Computed values

We ran transition-state theory on r2SCAN+rVV10 on the reaction [C4H9S]* + MoO2Cl2 → Cl* + [C4H9S]MoO2Cl at a full inhibitor layer of butanethiol (bound by BuSH + F* → C4H9S* + HF; 4.2 per nm²) on fluorine-functionalized amorphous HfO2 at a coverage of 6.7 F/nm² (1.19 nm² cell, gas at 10 Pa) (remark: not checked against measurements; one patch of a glass that a learned potential made; the slab has a lower form; with estimated vibrations) and found that its Arrhenius activation energy of desorption of the gaseous product (400 °C) is 1.05 eV, its log10 of the prefactor of desorption of the gaseous product in s⁻¹ (400 °C) is 19.7 and its log10 of the rate constant of desorption of the gaseous product in s⁻¹ (400 °C) is 11.8.

When the reaction [C7H18NO2Si]* + Ru(tmm)(CO)3 → [C7H18NO2Si]Ru(tmm)(CO)2* + CO (Ru(tmm)(CO)3 = tricarbonyl(trimethylenemethane)ruthenium) at a full inhibitor layer of (3-aminopropyl)triethoxysilane (bound by APTES + H* → SiC7H18NO2* + C2H6O; 0.7 per nm²) on methylated a-SiO2 representing SiOCH, with surface densities of 2.8 nm⁻² for Si-CH3 and 1.4 nm⁻² for OH (1.45 nm² cell, gas at 10 Pa) is calculated with transition-state theory on r2SCAN+rVV10 (remark: not checked against measurements; one patch of a glass that a learned potential made; the slab may have a lower form; with estimated vibrations), the Arrhenius activation energy of desorption of the gaseous product (250 °C) is 0.17 eV, the log10 of the prefactor of desorption of the gaseous product in s⁻¹ (250 °C) is 14.0 and the log10 of the rate constant of desorption of the gaseous product in s⁻¹ (250 °C) is 12.4.

When the reaction N-H* + Ru(EtCp)2 → N-Ru(EtCp)* + EtCpH (Ru(EtCp)2 = bis(ethylcyclopentadienyl)ruthenium) at a full inhibitor layer of phenol (bound by phenol → C6H5O* + H*; 1.7 per nm²), less one molecule per cell, on amorphous Si3N4 with 4.3 NH2 and 4.3 NH per nm² (1.16 nm² cell, gas at 10 Pa) is calculated with transition-state theory on rev-vdW-DF2//r2SCAN+rVV10 (remark: not checked against measurements; its edge-sharing tetrahedra may be unusually reactive; one patch of a glass that a learned potential made; the slab has a lower form; with estimated vibrations), the Arrhenius activation energy of desorption of the gaseous product (250 °C) is 1.25 eV and the log10 of the rate constant of desorption of the gaseous product in s⁻¹ (250 °C) is 6.4.

When the reaction O-H* + SiMe2(NMe2)2 → O-SiMe2(NMe2)* + HNMe2 (SiMe2(NMe2)2 = bis(dimethylamino)dimethylsilane) on w-CoO(0001) with a bridging OH density of 5.7 × 10¹⁴ cm⁻² (Co native oxide model) (1.40 nm² cell, gas at 10 Pa) is calculated with transition-state theory on r2SCAN+rVV10 (remark: not checked against measurements; with estimated vibrations), the Arrhenius activation energy of desorption of the gaseous product (250 °C) is 0.38 eV, the log10 of the prefactor of desorption of the gaseous product in s⁻¹ (250 °C) is 16.3 and the log10 of the rate constant of desorption of the gaseous product in s⁻¹ (250 °C) is 12.7.

When the reaction C8H17S* + H2 → OctSH + H* at a full inhibitor layer of 1-octanethiol (bound by OctSH → C8H17S* + ½ H2; 5.6 per nm²) on clean TiN(100) surface (1.78 nm² cell, gas at 10 Pa) is calculated with transition-state theory on rev-vdW-DF2//r2SCAN+rVV10 (remark: r2SCAN+rVV10 missed its lab check on layers' densities and losses), the Arrhenius activation energy of desorption of the gaseous product (250 °C) is 1.18 eV and the log10 of the rate constant of desorption of the gaseous product in s⁻¹ (250 °C) is 9.7.